When Cd2HfO4 (C2/m) (+1.5% biaxial strain in the (001) plane) is calculated with r2SCAN meta-GGA, the total energy per atom referenced to zero strain is 2.601 meV atom⁻¹ and the average of the two in-plane principal stresses (tension taken as positive) is 1.988 GPa.